First-principles data

crystal  space group  functional  result
K3Pb2Cl8  P-1  r2SCAN+rVV10  shear modulus of elasticity 5.4 GPa; modulus of elasticity 13.3 GPa; Poisson ratio 0.24; calculated density 2.86 g/cm³; B 7.5 GPa; universal anisotropy factor A_U 1.4
Ba2Ca(BO3)2  R-3m  r²SCAN  energy spacing of the two uppermost valence bands 0.12 eV